Simulation summary

Co3Cu5 [P2/m]
functional: SevenNet-l3i5 (machine-learned potential)
Debye temperature from elastic constants: 380.9 K

GaAl4P2As3 [No. 44]
functional: PET-OMat-S (machine-learned potential)
Debye temperature from elastic constants: 409.9 K

CaMg5P4 [No. 164]
functional: PBEsol
Debye temperature from elastic constants: 472.6 K

Ca2PdPt5Al4 [Cmmm]
functional: r2SCAN
Debye temperature from elastic constants: 346.6 K

Cs2PdAuO4 [No. 38]
functional: PBEsol
Debye temperature from elastic constants: 163.0 K

Pd6AgGa2 [No. 69]
functional: r2SCAN
Debye temperature from elastic constants: 276.6 K

SrCuAs [No. 187]
functional: PBEsol
Debye temperature from elastic constants: 320.4 K

Al2Si2SO5 [No. 8]
functional: r2SCAN
Debye temperature from elastic constants: 748.9 K

Pd3Ni5 [No. 65]
functional: EAM (force field)
Debye temperature from elastic constants: 320.6 K

Ti2V3Al [No. 38]
functional: r2SCAN
Debye temperature from elastic constants: 453.4 K

CsRbCaCl4 [I4mm]
functional: PBEsol
Debye temperature from elastic constants: 173.5 K

Sc5BiSe4 [Immm]
functional: PBEsol
Debye temperature from elastic constants: 317.3 K

Sr2Y2Au2Se3S3 [Pm]
functional: PET-OMAD-S (machine-learned potential)
Debye temperature from elastic constants: 236.2 K

WMo2Ga [No. 131]
functional: PBEsol
Debye temperature from elastic constants: 442.4 K

Sc2ZnAl [P4/mmm]
functional: PBEsol
Debye temperature from elastic constants: 431.1 K

Pt4Au [C2/m]
functional: r2SCAN
Debye temperature from elastic constants: 206.3 K

Nb8Fe [Fmmm]
functional: PBEsol
Debye temperature from elastic constants: 309.3 K

ZnCu3O4 [No. 221]
functional: PBEsol
Debye temperature from elastic constants: 418.4 K

In3P2As [No. 9]
functional: MACE-MPA-0 (machine-learned potential)
Debye temperature from elastic constants: 257.1 K

Au3Sn4 [No. 12]
functional: r2SCAN
Debye temperature from elastic constants: 144.8 K

BaRh2In5 [No. 71]
functional: PBEsol
Debye temperature from elastic constants: 208.6 K

In4GaN5 [No. 44]
functional: PBEsol
Debye temperature from elastic constants: 403.9 K

RbAlS2 [No. 15]
functional: LDA
Debye temperature from elastic constants: 220.2 K

Ag2AlTe3 [Cc]
functional: PBEsol
Debye temperature from elastic constants: 135.7 K